Simulation summary

Task: estimate the RPBE//rev-vdW-DF2 result for the reaction HCOOH* → COOH* + H* on Ru(0001) precovered with 2.9 TMM per nm² (1.02 nm² cell, tmm: trimethylenemethane) (remark: the barrier may be far too high, as the top wasn't joined to the reactant; no saddle, as the path falls straight to the products).
Answer: energy of the highest point on the proposed reaction path with respect to the isolated adsorbed products 0.95 eV